ScSi [#63], Si vacancy / PBEsol + transition-state theory with r2SCAN vibrations (remark: the same calculation in r2SCAN missed its lab check on diffusion in compounds) / log₁₀ of the defect's own diffusivity parallel to c (cm²/s, not multiplied by defect concentration) at 300 °C: -7.4
gas-phase reaction HfCl4 + SiH3OH → Hf(OSiH3)Cl3 + HCl, second reactant: a molecular model of a lone silanol, in its smallest model; surface modeled: silica / ωB97M-V//ωB97X-D3(BJ) / Eckart tunnelling correction κ for the highest-energy TS at 100 °C: 1 / Eckart tunnelling correction κ for the highest-energy TS at 200 °C: 1 / Eckart tunnelling correction κ for the highest-energy TS at 300 °C: 1 / Eckart tunnelling correction κ for the highest-energy TS at 400 °C: 1
reaction dmpd* → CH3C(CH2)CHC(CH2)CH2* + H* on Ru(10-15), dmpd: 2,4-dimethylpentadienyl / harmonic transition-state theory on optB88-vdW//rev-vdW-DF2 (remark: the same calculation in rev-vdW-DF2 missed its lab check on barriers) / log₁₀ of the forward rate constant kf (s⁻¹) at 200 °C: 5.2 / log₁₀ of the forward rate constant kf (s⁻¹) at 300 °C: 6.5 / log₁₀ of the forward rate constant kf (s⁻¹) at 400 °C: 7.5 / base-10 logarithm of the per-site reverse rate constant in s⁻¹ at 300 °C and unit coverages: 5.5
the gas-phase dissociation SiH2ClI → SiH2I + Cl / PBE0-D3(BJ)//ωB97X-D3(BJ) (remark: not checked against measurements) / 0 K bond dissociation energy: 4.48 eV
SiHI2* → SiHI* + I* on the Si-terminated NbSi2(10-12) surface / r2SCAN+rVV10//rev-vdW-DF2 (remark: the same calculation in rev-vdW-DF2 missed its lab check; no saddle, as the path falls straight to the products; the top lies below the separated reactants or products) / maximum energy along the proposed reaction path, relative to the adsorbed reactant: -0.04 eV
aqueous cleavage of the Si-Si bond of SiH2-SiH2 in the ring SiH2(SiH2)3 (a cluster model of amorphous silicon) by water, microsolvated by 3 additional waters, in pure water, direct adduct-free channel / ωB97M-V/SMD//B3LYP-D4 (remark: this method missed its lab check) / gas-phase electronic contribution to the activation free energy at 25 °C: 173.7 kJ/mol / continuum solvation contribution to the Gibbs energy of activation at 25 °C: -121.3 kJ/mol / zero-point vibrational energy (ZPVE) contribution to the Gibbs energy of activation at 25 °C: -1.9 kJ/mol / thermal enthalpy contribution to the Gibbs free energy of activation at 25 °C: 0.8 kJ/mol / entropic component of the activation free energy (−TΔS, 25 °C): 37.8 kJ/mol
α-cristobalite SiO2(101) with 4.9 single silanols per nm², etch step (*O)HfF3 + HF(g) + H2O(g) → *OH + HfF4(g) + H2O(g) (HF breaking the last Hf-O back bond, with H2O as the proton's relay; once the site has reacted with 2 HF; Hf in place of the reacting Si atom; the site also has a dative bond to *OH), 1.63 nm² cell / rev-vdW-DF2//r2SCAN+rVV10 (remark: r2SCAN+rVV10 missed its lab check on barriers; a barrierless path may exist; a higher saddle may lie on the way; the reference surface relaxed to a lower form; the saddle covers only a later part of the step) / Ea from the start of the path: 0.57 eV / E(TS) − E(separated reactants): -0.80 eV / largest forward energy span between any two states of the reaction profile, including desorption: 2.05 eV
O interstitial near the amorphous Al2O3/amorphous InGaZnO4 interface, 2.3 Å into the amorphous Al2O3 from interface 1, bonded to 1 Al + 1 In + 1 O at charge +1, bonded to 2 Al + 1 In at charge -2 / HISS (remark: one site in one model; includes a wider rearrangement of the stack; not converged with the cell's size; the same calculation in HSE06 missed its lab check) / (+1/0) charge transition level above the a-InGaZnO4 VBM: 1.52 eV / (0/-2) charge transition level above the a-InGaZnO4 VBM: 2.03 eV
thermal atomic layer deposition of TiSi2 from Ti(CH3)Cl3 and then SiH4 on the silicon-terminated C54-TiSi2(111) surface, doses: 10 Pa for 2 s then 100 Pa for 10 s, with 5 s purges / a mean-field microkinetic model on r2SCAN+rVV10//rev-vdW-DF2 (worse than guessing on published processes) (remark: this model missed its lab check; the model has no sink for the precursor's carbon, so any that stays limits growth; saturation is unsure, as dense layers rebuild the surface; no growth of TiSi2, with solid SiC favoured; that may be false, as this functional puts deposition too far uphill) / net per-cycle Si growth at 100 °C: 0.00 atoms/nm² / net per-cycle Ti growth at 100 °C: 0.00 atoms/nm² / net per-cycle Si growth at 200 °C: 0.00 atoms/nm² / net per-cycle Ti growth at 200 °C: 0.00 atoms/nm² / net per-cycle Si growth at 300 °C: 0.00 atoms/nm² / net per-cycle Ti growth at 300 °C: 0.00 atoms/nm²
bare Mo(110), reaction [C4H7O]* + Mo(cht)(CO)3 → [C4H7O]Mo(cht)(CO)2* + CO (Mo(cht)(CO)3 = tricarbonyl(cycloheptatriene)molybdenum) at a full inhibitor layer of butanal (bound by butanal → C4H7O* + ½ H2; 5.9 per nm²), less one molecule per cell,, 1.54 nm² cell / r2SCAN+rVV10 (remark: a spectator ligand has slipped on or left its metal; an unconfirmed saddle) / Bader charge on the reacting O atom in the transition state: -1.20 e / Bader charge on the reacting Mo atom in the transition state: 1.51 e / Bader charge on the reacting C atom in the transition state: 1.17 e
near-interface V_N in a SiO2/Si3N4 stack, at a depth of 3.1 Å in amorphous Si3N4 from interface 1, 3-fold coordinated by Si / HSE (remark: one site in one model; this method missed its lab check) / unrelaxed trap level (0 → -1, initial-state geometry) above the valence band top of amorphous Si3N4: 3.78 eV / E_rel (q: 0 → -1, after the vertical transition): 1.15 eV / unrelaxed trap level (-1 → 0, initial-state geometry) above the valence band top of amorphous Si3N4: 1.48 eV / E_rel (q: -1 → 0, after the vertical transition): 1.15 eV / mass-weighted displacement ΔQ between charge states 0 and -1: 3.7 amu^½ Å
formation of SiH* and Me-amd* from SiHN(C(CH3)(NCH3))(CH3)* on the Ni-terminated (100) facet of δ-Ni2Si (indexed with b < a < c), Me-amd: N,N'-dimethylacetamidinate / rev-vdW-DF2 (remark: not checked against measurements) / ΔrE for separately adsorbed species: 0.26 eV